| Compound | Symmetry | System | Functional | Remark | Specific surface energy [J/m2] | expt. |
|---|---|---|---|---|---|---|
| ε-TiH2 | I4/mmm | (101) surface, 7.6 Å film | PET-OMAD-S (machine-learned potential) | - | 1.37 | - |
| orthorhombic Ta2O5 (tantalum pentoxide) | Cmmm | (010) surface plane, 19.7 Å film | r²SCAN | doubtful: it includes the strain energy of another functional's geometry | 0.84 | - |
| (100)-oriented tetragonal strontium titanate surface | - | 8.3 Å film | SevenNet-0 (machine-learned potential) | - | 0.94 | - |
| (001)-oriented monoclinic KSbS2 surface | C2/c | 11.7 Å film | LDA | - | 0.27 | - |
| CeFeCoGe2 | I-4m2 | (100) surface, 4.0 Å film | GGA-PBE | doubtful: it includes the strain energy of another functional's geometry | 1.34 | - |
| (100)-oriented monoclinic Fe2Ni3 surface | C2/m | 10.6 Å film | r²SCAN | doubtful: it includes the strain energy of another functional's geometry | 2.48 | - |
| NbFeSb | F-43m | (110) surface, 12.6 Å film | r²SCAN | doubtful | 2.12 | - |
| (110)-oriented zinc-blende copper(I) chloride surface | - | 7.5 Å film | PET-OMat-S+D3(BJ) (machine-learned potential) | - | 0.23 | - |
| (010)-oriented MnP-type palladium monosilicide surface | - | 3.4 Å film | GGA-PBE | doubtful: it includes the strain energy of another functional's geometry | 1.35 | - |
| NiWO4 | P2/c | (001) surface, 7.3 Å film | PBE+U | doubtful: it includes the strain energy of another functional's geometry | 1.27 | - |
| HfSnO4 | Cmmm | (100) surface, 13.4 Å film | LDA | - | 1.23 | - |
| argutite (germanium dioxide) | - | (100) surface plane, 6.7 Å film | rigid-ion Morse (force field) | - | 2.10 | - |
| (100)-oriented tetragonal Zr3Ga2 surface | P4/mbm | 7.4 Å film | GGA-PBE | - | 1.97 | - |
| MgTaNbO6 | P42nm | (100) surface, 4.8 Å film | GGA-PBEsol | doubtful: it includes the strain energy of another functional's geometry | 1.14 | - |
| RuNiAl2 | P4/mmm | (110) surface, 8.4 Å film | GGA-PBE | doubtful: it includes the strain energy of another functional's geometry | 1.91 | - |
| rhombohedral MgZrO3 (magnesium zirconate) | R3c | (11-20) surface plane, 8.0 Å film | PET-OMat-S (machine-learned potential) | - | 1.42 | - |
| (11-20)-oriented rhombohedral HfZrCN surface | R3m | 9.7 Å film | GGA-PBE | doubtful: it includes the strain energy of another functional's geometry | 3.15 | - |
| Ta2Nb3CN4 | I4/mmm | (110) surface, 4.4 Å film | GGA-PBE | doubtful: it includes the strain energy of another functional's geometry | 1.15 | - |
| (110)-oriented thortveitite-type cadmium pyroarsenate surface | C2/m | 10.9 Å film | SevenNet-0 (machine-learned potential) | - | 0.39 | - |
| (100)-oriented orthorhombic Ni4As3Bi surface | Imm2 | 7.3 Å film | PET-OMat-S (machine-learned potential) | - | 0.70 | - |
| (100)-oriented rutile vanadium dioxide surface | P42/mnm | 11.3 Å film | r²SCAN | doubtful: it includes the strain energy of another functional's geometry | 0.73 | - |
| cubic AlN (aluminum nitride) | F-43m | (110) surface plane, 4.7 Å film | r²SCAN | - | 2.64 | - |
| NiAl2 | P-3m1 | (11-20) surface, 5.6 Å film | MEAM (force field) | - | 1.23 | - |
| (100)-oriented monoclinic Pd2Au3Ag surface | C2/m | 9.3 Å film | SevenNet-0 (machine-learned potential) | - | 0.96 | - |
| cuprostibite (dicopper antimonide) | - | (001) surface plane, 12.3 Å film | GGA-PBE | - | 0.46 | - |
| (100)-oriented monoclinic SnSiO4 surface | C2 | 9.9 Å film | GGA-PBE | - | 1.29 | - |
| Ag2LiCl2Br | P3m1 | (11-20) surface, 5.8 Å film | LAK | doubtful: it includes the strain energy of another functional's geometry | 0.30 | - |
| (100)-oriented orthorhombic PtIrSi2 surface | Pmn21 | 5.3 Å film | PET-OMAD-S (machine-learned potential) | - | 2.03 | - |
| NbTaC2 | P4/mmm | (110) surface, 4.4 Å film | MACE-MPA-0 (machine-learned potential) | - | 1.86 | - |
| molybdomenite (lead selenite) | - | (001) surface plane, 6.4 Å film | GGA-PBE | - | 0.08 | - |
| (110)-oriented cubic BeFeNiSi surface | F-43m | 5.7 Å film | GGA-PBEsol | doubtful | 2.47 | - |
| cubic MgO (magnesium oxide) | Fm-3m | (110) surface plane, 6.0 Å film | LDA | doubtful: it includes the strain energy of another functional's geometry | 2.58 | MgO (Fm-3m): mean surface energy 1.2 J/m² (approximate experimental value) |